Calculated properties

Calculations on gaseous Mo(CO)5(py)⁺ (doublet, cation of: pentacarbonyl(pyridine)molybdenum) with ωB97X-D3(BJ) yield a highest Hirshfeld spin population on one carbonyl ligand of 0.11 and a Hirshfeld spin population on the pyridine ligand of 0.05.